| formula | space group | theory | remark | mixing enthalpy with respect to R$\bar{3}$ AgBiO$_{3}$ and R$\bar{3}$ LiBiO$_{3}$ [meV/atom] |
|---|---|---|---|---|
| LiAgBi$_{2}$O$_{6}$ | R3, #146 | PBEsol | doubtful: the cell and its end members may not have kept one structure | 7.867 |